Calculated properties

r²SCAN predicts that the YbH2O2Cl (010) surface in P21/m, no. 11 (7.0 Å film) has a work function of 7.1 eV.

BLYP gives the Hf2C (110) surface in Fd-3m, no. 227 (8.1 Å film) a D(E) averaged from about 0.2 eV below to about 0.2 eV above EF of 0.948 states/eV per atom.

r²SCAN gives the YIr2O6 (11-20) surface in P-31m, no. 162 (7.8 Å film) (remark: not the ground state; doubtful: the cells may differ in a second way, such as a distortion that only some of them made, so their differences needn't come from the stated change) a total magnetic moment per atom of 0.1 Bohr magnetons per atom.

HSE predicts that the neutral copper self-interstitial (Cu_i) in CuCoCr4S8 in F-43m, no. 216 (28-atom cell) has a D(E) averaged from about 0.4 eV below to about 0.4 eV above EF of 0.154 states/eV per atom, a spin polarization around the Fermi energy of 83.55 %, a total spin magnetic moment of the cell of 29 μB and a largest atomic spin magnetic moment of 2.991 μB.

HSE03 gives a free-standing 2D crystal of Zr2NbSe6 in C2/m, no. 12 (2 layers) (remark: doubtful) a work function of 5.2 eV.

r²SCAN gives BiSb7O14 in P1, no. 1 a formation enthalpy of -1.5 eV per atom.

r²SCAN predicts that the W4Mo3 (11-20) surface in R3m, no. 160 (4.4 Å film) has a work function of 4.5 eV.

vdW-DF-cx gives MnP-type ZrTe a formation enthalpy of -0.9 eV per atom.

GGA-PBEsol predicts that a copper dopant on a zinc site (CuZn) in RbNaZnS2 in C2/c, no. 15 (1 in 6) has a ΔE_sub of 1.8 eV.

HSEsol gives a free-standing 2D crystal of SnSSe in P2/m, no. 10 (2 layers) an ionisation energy of 6.7 eV.

BEEF-vdW gives In3AsSSe2 in Pmn21, no. 31 (remark: doubtful: it includes the strain energy of another functional's geometry) a formation enthalpy of -0.4 eV per atom.

r²SCAN predicts that the (100) surface of AuTlS2 in P4/mbm (14.8 Å film) has a theoretical Eg^dir of 0.888 eV.

MS0 predicts that Mo2CrIr5 in Amm2 has a D(E) averaged from about 0.4 eV below to about 0.4 eV above EF of 0.630 states/eV per atom.

r²SCAN gives the Mg3ZnAl3 (0001) surface in P63/m, no. 176 (11.7 Å film) a D(E) averaged from about 0.2 eV below to about 0.2 eV above EF of 0.352 states/eV per atom.

r²SCAN predicts that the Sr3Cu2Sn4 (001) surface in C2/m, no. 12 (9.1 Å film) has a D(E) averaged from about 0.2 eV below to about 0.2 eV above EF of 0.330 states/eV per atom.

r²SCAN predicts that the Cu3In (100) surface in I4/mmm, no. 139 (7.6 Å film) has a surface energy of 1.3 J/m².

WC predicts that BiSF in P3m1, no. 156 has a theoretical band-gap energy of 1.5 eV.

HSE predicts that Sr3Ta2TiO9 in P-3m1, no. 164 has a D(E) averaged from about 0.4 eV below to about 0.4 eV above EF of 0.198 states/eV per atom.

LDA gives the neutral yttrium self-interstitial (Y_i) in MgY2S3 in P-3m1, no. 164 (24-atom cell, from the pure elements) (remark: doubtful: it includes the strain energy of another functional's geometry) a defect formation enthalpy ΔHf of 3.4 eV.

HSE12s predicts that an aluminum dopant on a cobalt site (AlCo) in CoPdCuSn in P3m1, no. 156 (1 in 9) has a D(E) averaged from about 0.4 eV below to about 0.4 eV above EF of 0.381 states/eV per atom.

PET-OMat-S (machine-learned potential) gives Bi substituting for Te (site 2 of 2) in Ge7S2Se3Te2 in Cm (1 in 6) a ΔE_sub of 0.9 eV.

HSE gives the Cs3Cl2Br (10-10) surface in P-3m1, no. 164 (12.8 Å film) a surface energy of 0.3 J/m².

LDA gives the SrW2O6 (010) surface in C2/m, no. 12 (8.8 Å film) a theoretical band-gap energy of 1.6 eV.

GGA-PBEsol gives a cadmium dopant on a silver site (CdAg) in MgAg2SnSe4 in I-42m, no. 121 (1 in 10) a theoretical gap between the highest occupied and lowest unoccupied levels of 0.000 eV.

GGA-PBEsol predicts that the Ag2SiAs2 (110) surface in I-42d, no. 122 (14.4 Å film) has a surface energy of 0.5 J/m².

SCAN+rVV10 predicts that the (10-10) surface of Hf6PtSe2 in P-62m (12.8 Å film) has a work function of 3.9 eV.

HSEsol gives Hf3Fe4In in C2/m, no. 12 a V/N of 15 Å3/atom.

GGA-PBEsol gives a neutral silicon-site vacancy (VSi) (site 4 of 4) in Si2CGe in Pmc21, no. 26 (32-atom cell, from the pure elements) a defect formation enthalpy ΔHf of 1.5 eV.

HSE predicts that the Co2NiCu (100) surface in I-4m2, no. 119 (5.3 Å film) (remark: doubtful: it includes the strain energy of another functional's geometry) has a surface energy of 1.6 J/m².

r²SCAN predicts that a silicon dopant on a tin site (SiSn) in SnS2 in I41/amd, no. 141 (1 in 8) has a lattice parameter a of 7.310 Å, a c lattice constant of 10.32 Å, a mean dopant-site bond length (CN = 6) of 2.357 Å and a relative change in mean atomic volume of -3.035 %.

HSE06@PBE gives ordered In0.75Ga0.25Se in Pm, no. 6 a theoretical band-gap energy of 1.1 eV.

GGA-PBEsol gives a neutral titanium-on-zirconium antisite defect (TiZr) in ordered Zr0.5Ti0.5N in I41/amd, no. 141 (32-atom cell, from the pure elements) a defect formation enthalpy ΔHf of 0.0 eV.